Computed values

r2SCAN+rVV10 gives a shorted capacitor of tetragonal (P4mm) PbZr0.5Ti0.5O3 (001) between TiC(001) electrodes (17 cation planes thick, ending in PbO, ordered alloy, rock-salt TiC strained to fit the film, abrupt single-domain model, at the interface that the polarization points away from) (remark: not checked against measurements; the electrode is strained by up to 7.7%) a d(outermost film cations–first electrode plane) of 2.79 angstrom, a vertical buckling in the electrode's terminating layer at the interface of 0.95 angstrom, an electrode Bader charge (half nearest the interface) of 2.09 e/nm², a ⟨q_Bader⟩ of the film's outermost O atoms of -1.26 e and a maximum height of the film's O atoms above its outermost cation plane of 0.44 angstrom.

r2SCAN+rVV10 gives a short-circuited capacitor of tetragonal P4mm PbTiO3 (001) between a SrO-terminated SrRuO3(001) bottom electrode and a SrO-terminated SrMoO3(001) top electrode (17 cation planes thick, ending in TiO2, cubic perovskite SrRuO3 and cubic perovskite SrMoO3 strained to fit the film, abrupt single-domain model, polarized away from the top interface, reached by spontaneous reversal from the opposite polarity, at the interface that the polarization points toward) (remark: not checked against measurements; the film reconstructed here) a d(outermost film cations–first electrode plane) of 1.94 angstrom, a vertical buckling in the electrode's terminating layer at the interface of 0.27 angstrom, an electrode Bader charge (half nearest the interface) of -0.29 e/nm², a ⟨q_Bader⟩ of the film's outermost O atoms of -1.29 e and a maximum height of the film's O atoms above its outermost cation plane of -0.19 angstrom.